Q: What does DFT (r2SCAN) give for a (010)-oriented surface of monoclinic CdZnO2 (Cm) (slab thickness = 8.5 Å)?
A: The ionization potential is 5.94 eV.

Task: estimate the DFT (LDA) result for a (100)-oriented surface of tetragonal TiGeSb (P4/nmm) (slab thickness = 5.5 Å) (remark: doubtful: it includes the strain energy of another functional's geometry).
Answer: surface formation energy 1.68 J m⁻²

Q: What does DFT-PBE give for a (11-20)-oriented surface of trigonal Hg2Zn2S3Se (P3m1) (slab thickness = 10.2 Å)?
A: The ionization potential is 5.70 eV.

Q: What does r²SCAN+rVV10 give for the (001) surface of NiSb2 (Pnnm) (5.8 Å film)?
A: The work function φ is 4.66 eV.

Task: estimate the SevenNet-l3i5 (machine-learned potential) result for orthorhombic RuNi3 (Pmmn).
Answer: formation enthalpy 0.06 eV atom⁻¹

Task: estimate the DFT-PBEsol result for Sn2GeSiO8 (Pm).
Answer: cell length a 4.502 Å, lattice constant b 3.015 Å, length of lattice vector c 9.170 Å, density ρ 6.218 g/cc, mean distance to the closest neighbouring atom 1.901 Å and conventional-cell β 90.46 deg

Task: estimate the PBEsol+D3 result for the (100) surface of Ga2S3 (Imm2) (9.1 Å film) (remark: doubtful: it includes the strain energy of another functional's geometry).
Answer: surface formation energy 0.69 J m⁻²

Q: What does HSE06@PBE give for trigonal Al2InB3N6 (P31m)?
A: The calculated VBM–CBM gap is 4.46 eV.

Q: What does PET-OMat-S+D3(BJ) (machine-learned potential) give for monoclinic K6BiSbS8 (Cm)?
A: The highest zone-center phonon frequency of the computed cell is 360.5 1/cm and the mixing enthalpy with respect to Cmc21 K3SbS4 and Cmc21 K3BiS4 is 0.686 meV atom⁻¹.

Task: estimate the PET-MAD-S 1.6 (machine-learned potential) result for rhombohedral In3Al2P3As2 (R3m).
Answer: bulk modulus K 66 GPa

Task: estimate the PET-OMat-S (machine-learned potential) result for Ti3Co2NiSi3 (Amm2).
Answer: bulk modulus K 174 GPa

Task: estimate the r²SCAN+D3(BJ) result for HfZr3C2Si2 (Pm) (remark: doubtful: it includes the strain energy of another functional's geometry).
Answer: formation enthalpy -0.53 eV atom⁻¹